Computed values

Within r2SCAN, an oxygen interstitial defect (O_i) in Nb2N (niobium nitride) (space group No. 162) (ground-state configuration, O adjacent to 6 Nb and 2 N) is found to have a d_min(O-Nb) of 2.21 Å, a d_min(O-N) of 2.61 Å and a distance from O to the nearest ideal Nb lattice site of 2.17 Å.